formula	space group	case	functional	remark	result
RuRhCdSn	F4̄3m, #216	-	DFT-PBEsol	-	E_f -0.15 eV per atom
TiPtS₂Se₂	C2/m, #12	-	DFT-HSE06	-	computed direct band gap 0.811 eV
Zr₂CrFe₃	R3̄m, #166	-	DFT-PBEsol	not the ground state	E_f -0.23 eV per atom
CuAl₄Si	R3̄m, #166	-	OFR2	-	E_f -0.05 eV per atom
TiNi₂	Cmcm, #63	+1% uniaxial strain along [010]	MEAM (force field)	doubtful: it relaxed to a cell whose proportions differ from the given one's by over 8%	total energy per atom referenced to zero strain 0.599 meV atom⁻¹; uniaxial stress σ (positive in tension) 1.484 GPa
Mg2Ru3In	Cmmm	-	DFT-HSE06	-	average DOS within approximately ±0.2 eV of the Fermi level 0.721 states/eV per atom
ferroelectric LN	R3c, #161	-0.5% biaxial strain in the (11-20) plane	DFT-r2SCAN	-	total energy per atom referenced to zero strain 0.418 meV atom⁻¹; ⟨σ_∥⟩ (tension positive) -1.278 GPa
In2Al3GaAs4P2	Cm	-	DFT-r2SCAN	-	hole effective mass m_h* harmonically averaged over directions 0.217 mₑ; E_mix (ref. InAl₂As₂P and InGa₂As₂P, both P3m1) -2.387 meV atom⁻¹
CaZnPN	P4/nmm, #129	on the lattice of CaNiPN	DFT-PBEsol	-	average DOS within approximately ±0.2 eV of the Fermi level 0.184 states/eV per atom
IBr	Cmcm	-	HSE06+D3(BJ)	-	average volume per atom 35.7 A^3/atom
CsK₃BeBi₂	R3m, #160	-	DFT-r2SCAN	-	effective mass of electrons 0.24 mₑ
Co₂Al₂Ge	P3̄m1, #164	-	MACE-MPA-0 (machine-learned potential)	-	elastic stiffness c44 90.51 GPa; VRH Poisson's ratio 0.282; longitudinal sound speed in the polycrystalline material 6.807 km/s; transverse acoustic velocity v_T in polycrystalline form 3.751 km/s; Debye temperature (elastic) 522.8 K
Co3N	P6322	-2.25% biaxial strain in the (11-20) plane	DFT-PBEsol	-	average volume per atom 9.0 A^3/atom
PtSSe	R-3m	+3.6% shear strain between [1-100] and [0001]	HSE06+D3(BJ)	-	computed electronic band gap 0.19 eV
Cd₃Mg₃S₂Se₄	P3m1, #156	-	B3LYP	-	average volume per atom 27.4 A^3/atom
BeCdSi₂As₄	I4̄, #82	-2.25% uniaxial strain along [001]	DFT-HSE06	-	lowest ω_opt(Γ) (< 0 if imaginary) 78.31 cm⁻¹
W₅Al	P4/mmm, #123	-	EV93	-	average DOS within approximately ±0.2 eV of the Fermi level 0.957 states/eV per atom
HfZrS₄	P2/m, #10	-3% uniaxial strain along [010], other dimensions held	r2SCAN+rVV10	-	total energy per atom referenced to zero strain 9.949 meV atom⁻¹; uniaxial stress σ (positive in tension) -4.790 GPa
V3Al4	Immm	-	DFT-PBEsol	-	average volume per atom 14.2 A^3/atom
CaMg₃Se₄	Pm3̄m, #221	-	DFT-PBEsol	-	B_0 61 GPa
Fe₄TiSi₃	P4/mmm, #123	-	HISS	without LO-TO splitting	maximum zone-center phonon frequency (no LO-TO splitting) 536 cm⁻¹
Co₄Al₃Sn	P4/mmm, #123	-	DFT-r2SCAN	-	E_f -0.28 eV per atom
Ni₆Ga₄AlIn	I4/mmm, #139	-	DFT-HSE06	-	average volume per atom 12.5 A^3/atom
AuB₃	P6̄m2, #187	-	MS-B86bl	-	average volume per atom 9.4 A^3/atom
In₄BP₅	I4̄m2, #119	-	DFT-PBEsol	without LO-TO splitting	maximum zone-center phonon frequency (no LO-TO splitting) 563 cm⁻¹
In₃GaSe₃S	Cm, #8	at 6 GPa	r2SCAN+D3(BJ)	without LO-TO splitting	maximum zone-center phonon frequency (no LO-TO splitting) 317 cm⁻¹
orthorhombic SiS2	Ibam	-	DD-RSH-CAM	-	computed direct band gap 5.673 eV
Ca₂GaAl	R3m, #160	-	r2SCAN+D3(BJ)	doubtful: differences from other cells or methods may come from unequal k-meshes, smearings or other settings	lowest ω_opt(Γ) (< 0 if imaginary) 72.16 cm⁻¹
Ba2SrPd6Sn3	C2/m	-	DFT-PBEsol	-	B_0 60 GPa
In₃GaAsPSb₂	Cm, #8	-0.5% biaxial strain in the (001) plane	HISS	-	computed direct band gap 0.526 eV; total energy per atom referenced to zero strain 0.448 meV atom⁻¹; ⟨σ_∥⟩ (tension positive) -0.519 GPa
Sr4MgS5	I4/mmm	-	DFT-PBEsol	-	lowest ω_opt(Γ) (< 0 if imaginary) -126.2 cm⁻¹; mean electronic dielectric constant ε_∞ 5.096; orientationally averaged refractive index in the long-wavelength limit 2.257; birefringence (n_e − n_o) 0.000
SrAu2Sn2	I4/mmm	on the lattice of SrAu2Al2	rev-vdW-DF2	-	average DOS within approximately ±0.2 eV of the Fermi level 0.374 states/eV per atom